First-principles data

MoH2Cp adsorbed on Si-terminated tetragonal MoSi2(112) by rev-vdW-DF2 (remark: some starts fell apart, so it may be short-lived) -> shortest bond from adsorbate Mo to surface Si 2.58 Å, shortest bond from adsorbate Mo to surface Mo 3.23 Å, shortest bond from adsorbate H to surface Si 1.73 Å, shortest bond from adsorbate H to surface Mo 1.92 Å, longest Mo-C bond length within the adsorbate 2.35 Å, longest C-C bond length within the adsorbate 1.44 Å